{"compound": "InGaZnO4 in the amorphous phase", "system": "Zn atom (bonded to 4 O; 2.23 Å from the defect) at interstitial H (charge -1; as a hydroxyl; nearest metals Zn at 2.2 Å, Ga at 2.2 Å, Ga at 2.6 Å, Zn at 2.8 Å and In at 3.1 Å)", "method": "r2SCAN", "remark": "such values missed their lab check; a learned potential made the glass; metals trap two of the electrons, and in HSE06 such forms are almost never as stable as charge +1; includes a lasting rearrangement of the glass", "⁶⁷Zn quadrupolar coupling constant C_Q [MHz]": 18.3, "η_Q": 0.30}